cubic boron phosphide, argon interstitial defect by r²SCAN => distance from the Ar atom to its nearest neighbour, B (charge +1) 1.80 Å, distance from the Ar atom to its nearest neighbour, B (charge 0) 1.91 Å